crystal, theory, minimum adatom–Mo distance at the TS of the lowest-barrier hop [angstrom], height above the topmost atom of the clean surface at the saddle point of the lowest-barrier hop [angstrom], atoms-in-molecules (AIM) charge at the saddle point of the minimum-barrier hop [e], magnitude of the Hirshfeld atomic spin population N↑ − N↓ of the adatom at the easiest hop's saddle point [μB]
Nb adatom on Mo(110), r2SCAN+rVV10, 2.41, 1.92, 0.36, 0.00